Computed values

insertion channel of the gas-phase SiCl2 + SnCl4 reaction leading to Sn(SiCl3)Cl3 / ωB97X-D3(BJ) / activation entropy at 298 K and 1 bar (from separated reactants, singlet path): -162.4 J/(mol K) / zero-point contribution to the activation enthalpy (from separated reactants, singlet path): 2.7 kJ/mol
single gas-phase pair of neutral O and Zr atoms, lowest electronic state found, classical scattering by the repulsive part of the potential, by centre-of-mass energy / scalar-relativistic CCSD(T) (remark: not checked against measurements; less sure, as one determinant describes the pair poorly) / momentum-transfer cross section (at 300 eV): 1.59 Å² / momentum-transfer cross section (at 1000 eV): 0.787 Å²
SiMe4 adsorbed on a free monolayer of MoS2, with one top S in 16 missing, coverage 0.72 per nm², intact / rev-vdW-DF2//r²SCAN+rVV10 (remark: not checked against measurements) / adsorption energy (negative if bound): -0.40 eV
reaction Al(N(CH3)2)(C2H5)2* → Al(N(CH3)2)(C2H5)* + C2H5* on Al/Sc-terminated Al3Sc(111) / harmonic transition-state theory on RPBE//rev-vdW-DF2 / log10 of the forward rate constant in s⁻¹ (200 °C): 7.4 / log10 of the forward rate constant in s⁻¹ (300 °C): 8.4 / log10 of the forward rate constant in s⁻¹ (400 °C): 9.1 / log10 of the backward rate constant in s⁻¹ (300 °C, per site at unit coverages): 5.7 / log10 of the reaction probability per collision from the gas (300 °C): -9.2
monoclinic ZrO2 (space group P21/c), interstitial N, charge +3, C1 symmetry, local vibrational mode: the 3rd highest of 3 / RPBE at r²SCAN's lattice (remark: its lab check passed, but had no case like this) / harmonic wavenumber: 851 cm-1
IGZO (space group P2/m, no. 10), Si atom occupying a Ga lattice site paired with the O self-interstitial, Ga and Zn ordered in rows, charge +1, C1 but nearly Cs symmetry, local vibrational mode: the 2nd highest of 4, mainly a stretch of O-Si / HSE06 at r²SCAN's lattice (remark: its lab check passed, but had no case like this) / harmonic wavenumber: 796 cm-1
4H-silicon carbide, H interstitial defect, 4H polytype, charge +1 / HSE06 (partly with r²SCAN force constants) + T-matrix (remark: not checked against measurements; the defect's scattering is probably a little low; a weak resonance can come from the cell's size; rough, as an atom is too loosely held to be harmonic) / resonant phonon-scattering frequency: 4.1 THz
perovskite BaTiO3 with 1 Y for Ti and 1 Nb for Ti in 8 formula units, lowest arrangement found, stress-free, space group Cm / r²SCAN+rVV10 (remark: not checked against measurements) / mean bond length of Y: 2.196 Å / shortest bond of Y: 2.186 Å / effective coordination number of Y: 6 / largest displacement of Y from its ideal site: 0.06 Å / largest displacement of O from its ideal site: 0.19 Å
IrCp(CO)2 adsorbed on Si-terminated IrSi(011) (axes b < a < c) / r²SCAN+rVV10//rev-vdW-DF2 (remark: the same calculation in rev-vdW-DF2 missed its lab check on binding energies) / harmonic free energy of adsorption at 10 Pa (200 °C): -1.26 eV / harmonic free energy of adsorption at 10 Pa (300 °C): -0.95 eV / harmonic free energy of adsorption at 10 Pa (400 °C): -0.65 eV
gas-phase DEA process e⁻ + Ga(OAc) → Ga + OAc⁻ / CCSD(T)//ωB97X-D3(BJ) (remark: not checked against measurements) / thermochemical threshold energy at 0 K: 1.52 eV
interstitial N at the (112)[1-10] symmetric tilt grain boundary in C11b WSi2, one solute atom per 0.82 nm² / RPBE (remark: not checked against measurements) / Rice-Wang change in the work of separation per solute atom (negative if embrittling) (solute left where the cleavage finds it): -2.07 eV
charge-compensated Y/Gd co-doped polar orthorhombic Hf0.5Zr0.5O2 (Pca2_1) with Y on 3.12% and Gd on 3.12% of cation sites and vacancies on 1.56% of O sites, stress-free, one quasi-random Hf15Zr15YGdO63 cell, uniform polarization reversal with oxygen crossing the cation planes, through Pbcm / r2SCAN (remark: the same calculation in r2SCAN+rVV10 missed its lab check; real films switch at far lower fields) / intrinsic coercive field from the path's steepest slope (forward): 17.7 MV/cm / intrinsic coercive field from the path's steepest slope (backward): 17.0 MV/cm